[LDA on r²SCAN+rVV10 geometries] cubic GaN (110) slab model (rock salt, Fm-3m, 10 cation layers, no substrate), 2×2 slab, coverage of 5 H2O per 50 Å² on each face (remark: not checked against measurements): E − E(bulk P63mc wurtzite + free H2O) at 0 K = 452.3 meV per cation, E_parent − E_wurtzite, wurtzite being P63mc = 872.5 meV per cation
[r²SCAN on r²SCAN+rVV10 geometries] free-standing 6-cation-layer film of BCT-AlN (P42/mnm) with (100) faces, hkl for a 5.3 × 5.3 × 3.1 Å cell, 2×1 in-plane cell, +3 H2O per face per 33 Å² (remark: not checked against measurements): E − E(bulk P63mc wurtzite + free H2O) at 0 K = -255.3 meV per cation, E_parent − E_wurtzite, wurtzite being P63mc = 63.7 meV per cation